Simulation summary

## niobium monoarsenide [I4_1md], freestanding 1.18 nm thick membrane with (001) surface orientation, made, 8-atomic-layer asymmetric slab, ordered H adsorption on the Nb-terminated top side at 8.3 × 10¹⁴ atoms/cm², 300 K, conduction along the high-conductance in-plane <100> axis
PBEsol + non-self-consistent spin-orbit coupling on rescaled r2SCAN geometries results
remark: not checked against measurements; functionals differ widely on its moments
ballistic conductance per width (Fermi level shifted by -0.2 eV): 7.39 G₀/nm
ballistic conductance per width (Fermi level shifted by -0.1 eV): 8.31 G₀/nm
ballistic conductance per width (Fermi level shifted by +0.1 eV): 5.35 G₀/nm
ballistic conductance per width (Fermi level shifted by +0.2 eV): 3.19 G₀/nm

## AlCl⁺ + CF3⁻ channel in the electron-impact ion-pair dissociation of gas-phase Al(CF3)Cl
ωB97M-V//ωB97X-D3(BJ) results
remark: not checked against measurements
thermochemical threshold energy at 0 K: 8.63 eV

## pair of neutral Tc atoms in vacuum, lowest state found, referenced to the free atoms
scalar-relativistic LDA results
remark: not checked against measurements
interaction energy (0.3 Å apart): 10892.7 eV
interaction energy (0.35 Å apart): 7447.5 eV
interaction energy (0.4 Å apart): 5219.4 eV
interaction energy (0.45 Å apart): 3664.1 eV
interaction energy (0.5 Å apart): 2654.9 eV
interaction energy (0.6 Å apart): 1502.4 eV

## moly disilicide [I4/mmm], copper diffusing by the vacancy mechanism, at a Si lattice site with a paired Si vacancy, rich limits bounded by the pure elements or by spontaneously forming vacancies, no competing compounds included
optB86b-vdW on r2SCAN geometries results
remark: the same calculation in r2SCAN missed its lab check; may not be converged with the cell's size; a lower, disordered structure isn't counted; diffusion in real samples may be far faster
activation energy of diffusion with equilibrium vacancies (Mo-rich): 2.54 eV
activation energy of diffusion with equilibrium vacancies (Si-rich): 3.23 eV

## one adsorbed Rh atom at a close-packed step edge of Rh(100)
DFT-PBEsol results
remark: the same calculation in r2SCAN+rVV10 missed its lab check on barriers
hopping barrier on the upper terrace: 1.055 eV
hopping barrier along the step's foot: 0.806 eV
barrier for descending the step by a hop, from its upper edge: 1.457 eV
Ehrlich-Schwoebel barrier by a hop (descent saddle less terrace saddle): 0.468 eV
barrier for descending the step by exchange, from its upper edge: 1.172 eV
Ehrlich-Schwoebel barrier by exchange (descent saddle less terrace saddle): 0.183 eV

## Co(0001) with an adatom, reaction Co(CO)* + CO(g) → Co(CO)2* at the added Co atom (originally bonded to 3 Co), 1.31 nm² cell
RPBE//r2SCAN+rVV10 results
remark: not checked against measurements; a state may be metastable
reaction energy of the ligand's uptake: -1.30 eV

## a-GaZnO (Ga:Zn = 1:1), O atom (bonded to 1 Ga and 2 Zn; 3.58 Å from the defect) at an O vacancy (charge +2; the missing O was bonded to 2 Ga and 1 Zn; nearest metals Ga at 1.9 Å, Ga at 2.0 Å, Zn at 2.2 Å, Zn at 3.1 Å and Ga at 3.2 Å)
LAK on r2SCAN geometries results
remark: such values missed their lab check; a learned potential made the glass
quadrupole coupling C_Q of ¹⁷O: 3.99 MHz

## the aqueous cleavage of the Si-B bond of Si(OH)3-BH3⁻ (a cluster model of boron-doped silicon) by HF2⁻, 3 further explicit waters, etchant at 1 mol/L, direct path with no adduct
DLPNO-CCSD(T)/CBS//B3LYP-D4 plus ωB97M-V/SMD solvation results
remark: this method missed its lab check; the change with temperature is unreliable; continuum solvation is poor at so high a charge
log10 of the Eyring rate per bond in s⁻¹ (80 °C, 1 mol/L of etchant): -5.2